Crystal, Symmetry, System, Theory, Remark, Result
reaction TaCl5(g) + 9/2 SiH4(g) → TaSi2(s) + 5/2 SiCl2(g) + 9 H2(g), -, -, ωB97M(2) with measured sublimation enthalpies and rev-vdW-DF2's formation energy of the solid, the same calculation in ωB97M-V missed its lab check, reaction enthalpy at 298 K 1.80 eV
isolated Na⁰–Al⁰ atom pair, -, "lowest electronic state found, spin-unrestricted", scalar-relativistic r²SCAN, -, expectation value of S² (0.8 Å apart) 2.01; expectation value of S² (0.9 Å apart) 2.02; expectation value of S² (1 Å apart) 2.02; expectation value of S² (1.1 Å apart) 2.03; expectation value of S² (1.2 Å apart) 2.03; expectation value of S² (1.3 Å apart) 2.04
"Ru(0001), with a quarter layer of O in hcp hollows (2×2)", -, "surface Ru atom (bonded to H, O and 9 Ru; 1.1 Å below the adsorbate-free surface's top heavy atom; one of 4 alike) beside the adsorbed product of the step H2 → H* + H* (H2 dissociates at a bond to H), coverage 0.99 per nm²", r²SCAN+rVV10, the product may have lower forms, bond length Ru-H 1.89 Å; bond length Ru-O 2.01 Å; shortest bond length Ru-Ru 2.55 Å; longest bond length Ru-Ru 2.85 Å
IrSi, "Pnma, no. 62", "free-standing [010] nanowire (d = 0.58 nm), 6 atoms per repeat, as Ir3Si3", PBEsol on rescaled r²SCAN geometries, not checked against measurements, excess energy over the bulk crystal (0 K) 1.478 eV/atom; excess energy per nominal surface area (0 K) 2.42 J/m²
cleavage of the C2H–F bond in gas-phase C2HF, -, parent molecule: fluoroacetylene, r²SCAN-D4//ωB97X-D3(BJ), not checked against measurements, bond dissociation energy at 0 K 5.54 eV
isolated Be⁰–Mn⁰ atom pair, -, "lowest electronic state found, spin-unrestricted", scalar-relativistic LDA, unlike r2SCAN's, net number of unpaired spins (1.8 Å apart) 3
bare W(110), -, "reaction Ru(tmm)(CO)3 → C7H5O3Ru* + H* (by C-H scission; Ru(tmm)(CO)3 = tricarbonyl(trimethylenemethane)ruthenium) at a full inhibitor layer of butanethiol (bound by BuSH → C4H9* + S* + ½ H2; 2.7 per nm²), less one molecule per cell,, 1.48 nm² cell, gas at 10 Pa", transition-state theory on rev-vdW-DF2//r²SCAN+rVV10, "not checked against measurements; a lower path may exist; from a constrained structure, not a true saddle; other bonds change too; the inhibitors move aside, over an unknown barrier; the top may be a constrained point on the way into the layer; with estimated vibrations", log10 of the rate constant of the reaction from the adsorbed state in s⁻¹ (250 °C) -12.7
fluorinated α-Al2O3(0001) with 10.2 F/nm², -, "reaction Al* + 3 F* + SiH4(g) → Al vacancy + AlHF2(g) + SiH3F(g) at a top Al atom (originally bonded to 3 F and 3 O), in a rebuilt form of the surface, 1.37 nm² cell", RPBE//r²SCAN+rVV10, "r2SCAN+rVV10 missed its lab check on which materials etch; the starting site has a lower form; the surface has many rebuilt forms, and lower ones may exist", overall reaction energy per atom removed 3.30 eV
"InMe3 adsorbed on fluorinated wurtzite ZnO(10-10), with 11.9 F per nm²", -, "coverage 0.75 per nm², reacted: split into InC2H6 (on F and O) and CH3 (on Zn), 1 In-C bond opened", rev-vdW-DF2//r²SCAN+rVV10, "not checked against measurements; the surface is metastable, as it has a lower form; other products may be lower", reactive adsorption energy from the gas (negative if exothermic) -1.59 eV
amorphous indium gallium zinc oxide with an atomic ratio of In:Ga:Zn = 1:4:1, -, "Ga atom (bonded to 6 O; 3.69 Å from the defect) at interstitial H (charge +1; as a hydroxyl; nearest metals Ga at 2.3 Å, Zn at 2.5 Å, Ga at 2.5 Å, Ga at 2.5 Å and Zn at 2.8 Å)", r2SCAN, "not checked against measurements; a learned potential made the glass; without the cell's charged background, about 0.2 eV higher per unit of positive charge; with the core hole its sign may differ", initial-state Ga 1s binding-energy shift (relative to its element's mean in the defect-free film) -0.52 eV; initial-state Ga 1s binding-energy shift (relative to the same atom without the defect) 0.06 eV
amorphous HfO2 with 6.7×10¹⁴ OH/cm², -, "reaction toluidine → toluidine* (which only swaps a proton with the surface; toluidine = p-toluidine), 1.19 nm² cell", r²SCAN+rVV10, "not checked against measurements; one patch of a glass that a learned potential made; other bonds change too; the step only swaps a proton, and leaves the molecule whole", reaction energy (from the separated reactants to the adsorbed products) -1.54 eV
a Ge dangling bond (backed by two O and one Ge) near the interface of GeO2 on Ge(001) (model 2), -, "1.1 Å into the amorphous GeO2 from interface 1, total charge +1, reaction: Ge-H + H on an anion → bare Ge + H2", r2SCAN, one path at one site in one model; the bonds that change differ from those named; not checked against measurements, forward barrier 1.42 eV; reverse barrier 0.50 eV; reaction energy (final less initial state) 0.92 eV
beta-Si3N4, -, "O_i–O_i center, charge -1, spin 1/2, about C1 symmetry, nucleus: N with 1 N at 1.36 Å and 2 Si at 1.71 to 2.14 Å, part of the defect and with the most spin", HSE06, -, net p spin on the atom (in its PAW sphere) 0.498 electrons
"one Ag atom on free-standing monolayer 1T-PtS2 with two S vacancies, one in each face and as close as they can be", -, -, rev-vdW-DF2 on r²SCAN+rVV10 geometries, the same calculation in r2SCAN+rVV10 missed its lab check; the empty opening is metastable, "binding energy (at its deepest site, against the free atom, positive if bound) 2.59 eV; energy relative to the free atom (at the transition state for passing through) -0.81 eV; energy relative to an adatom on the pristine sheet (at its deepest site) -1.47 eV; energy relative to an adatom on the pristine sheet (at the transition state for passing through) 0.31 eV"
ZnCl2⁻ formation through loss of neutral CO in DEA to gaseous ZnCl2(CO), -, -, B2GP-PLYP-D3(BJ)//ωB97X-D3(BJ), not checked against measurements, thermochemical threshold energy at 0 K -0.91 eV
bare Cu2O(111), -, "reaction Cu* + Hacnac(g) → Cu vacancy holding 1 H + Cu(acnac)(g) (acnac = 4-iminopent-2-en-2-olate) at a top Cu atom (originally bonded to 1 O), 1.24 nm² cell", HSE06-D3(BJ)//r²SCAN+rVV10, r2SCAN+rVV10 missed its lab check on which materials etch; its electronic state is in doubt, overall reaction energy per atom removed 2.50 eV